Within ωB97M-V/SMD//B3LYP-D4, the aqueous cleavage of the Si-O bond of Si(C2H5)(CH3)2-OSiH3 (a cluster model of a silylated oxide or low-k film) by acid hydrolysis with H3O⁺ (3 further explicit waters, etchant at 1 mol/L, direct path with no adduct) (remark: this method missed its lab check; probably too high, as the hydronium must stay beside the bond) is found to have a ΔEel(separated reactants → reactant complex) of -30.9 kJ mol⁻¹, an electronic energy of the transition state relative to the separated reactants (Si-O forms, Si-O breaks and 2 H transfers) of 35.7 kJ/mol and an electronic energy of the exit-channel complex relative to the separated-reactant asymptote of -16.7 kJ mol⁻¹.
Within ωB97M-V/SMD//B3LYP-D4, Hf-O bond cleavage in the Hf(OH)3-OY(OH)2(H2O) cluster model of doped or mixed HfO2 by H3PO4 in aqueous solution (extra explicit waters: 3, etchant: 1 M, path: new group binds to the metal first) (remark: this method missed its lab check; includes the metal's uptake of water; the metal may hold too few waters; forms with a further bridge, which can be much lower, were left out) is found to have a ΔEel(separated reactants → reactant complex) of -229.9 kJ mol⁻¹, a ΔE_elec of TS1 (Hf-O formation) vs. separated reactants of -210.4 kJ mol⁻¹, an electronic energy ΔE of intermediate 1 (bond unbroken, new ligand other than H₂O on the metal centre) with respect to the free reactants of -285.3 kJ mol⁻¹, an electronic energy of TS2 (H transfer) relative to the separated reactants of -245.9 kJ mol⁻¹, an electronic energy change from separated reactants to the second intermediate, in which the metal has gained a ligand other than water and the bond is still intact of -249.4 kJ mol⁻¹ and an E_elec(TS3, Hf–O cleavage) − ΣE_elec(isolated reactants) of -238.8 kJ mol⁻¹.